Computed values

## O-doped Ru (11-22) GB (interstitial site 2)
r2SCAN (VASP, on a learned potential's structure, cutoff ev: 450, mesh ang: 32, semicore: True) results
segregation energy per defect: -0.16 eV

## oxygen adsorbed on a Rh bilayer on Ru(0001) at a strain of +1.4%
the mean of r2SCAN and BEEF-vdW results
O adsorption energy at 1/4 ML: -2.19 eV
O adsorption energy from 1/4 to 1/2 ML: -1.45 eV
energy of swapping the top two layers under oxygen: 0.00 eV/atom

## Σ = 5 (100) twist boundary in tungsten with nitrogen occupying interstice 2
r²SCAN results
segregation energy per defect: -3.48 eV
boundary energy: 1.94 J/m²
excess volume: 0.316 Å
specific resistance: 1.848 fΩ m²

## the insertion of AlF into H3Si-NH2
CCSD(T) (Psi4, basis: cc-pV(T+d)Z) results
insertion barrier: 70.87 kJ/mol

## Si/amorphous Ti0.50Si0.50 interface (sample 1) with Sn in place of Si at site 4 of layer 1 (neighboring atoms: 4 Ti and 3 Si)
r²SCAN results
volume added by the dopant: 12.5 Å³
energy left once the dopant is taken out: 0.11 eV
volume change left once the dopant is taken out, in size: 3.0 Å³

## oxygen on V(110), after 300 L of O2 at 250 K
kinetic Monte Carlo on r2SCAN (VASP) results
oxygen coverage: 0.99 ML

## a Σ9(221) grain boundary in Cu with S for its tight atom, in a 3-fold cell
PET-MAD (a learned potential) results
segregation energy per defect: 0.1 eV
excess volume: 0.481 Å

## Se for Si in the film (site 2, with 5 Ti and 3 Si as neighbours) at a contact of amorphous Ti0.50Si0.50 on Si, sample 1
HSE06 + SOC results
segregation energy from the bulk: -1.60 eV
shift of the electron barrier: 0.055 eV

## oxygen on a monolayer of Pd on Os on Ru(0001)
BEEF-vdW (Quantum ESPRESSO, free layers: 2, k points: 12, layers: 6) results
O adsorption energy at 1/4 ML: -0.65 eV
upright O vibration at 1/4 ML: 448 cm⁻¹

## Σ3(111) copper grain boundary modeled in a 2-fold supercell with an interstitial carbon impurity at site 3
r2SCAN (CP2K, on a learned potential's structure, transmission mesh ang: 130) results
specific resistance: 0.612 fΩ m²

## Σ3(112) grain boundary of iridium with solute P in interstice 1
LDA (SIESTA, on a learned potential's structure, single-ζ) results
specific resistance: 0.607 fΩ m²

## phosphorus impurity occupying silicon site 1 in plane 5, surrounded by 4 Si, at an amorphous Ti0.50Si0.50 contact on silicon (sample 17)
r2SCAN (VASP, unrelaxed, k points: 10) results
segregation energy from the bulk: -0.37 eV
shift of the electron barrier: -0.814 eV

## elementary O diffusion step along Si(0)–Si(+2)–O at entry 20 (2.36 Å Si–Si bond, 139° Si–O–Si angle) of the model A Si(001)–SiO2 boundary
HSE06 (VASP, on relaxed structures) results
formation energy relative to the atom in crystalline Si: -0.96 eV

## Σ17(223) grain boundary in Ir with C in hole 3 and N for its roomy atom and P for its tight atom
r²SCAN results
segregation energy per defect: -1.21 eV
excess volume: 1.14 Å

## Σ3(111) grain boundary in Mo with S at interstitial sites 1 and 3
HSE06 (our DFT code, on a learned potential's structure, coarse mesh) results
segregation energy per defect: -2.49 eV

## Σ9(114) W grain boundary with O segregated to interstitial position 1 in a supercell of 2 GB unit cells
r²SCAN results
segregation energy per defect: -2.72 eV
boundary energy: 1.59 J/m²
excess volume: 0.385 Å
specific resistance: 1.457 fΩ m²